First-principles data

| formula | symmetry | case | theory | energy relative to the unstrained cell [meV/atom] | mean in-plane stress, positive in tension [GPa] |
|---|---|---|---|---|---|
| Sc2AlIn3N6 | P1 | +1.5% biaxial strain in the (010) plane, other dimensions held | CHGNet 0.3.0 (machine-learned potential) | 4.974 | 3.541 |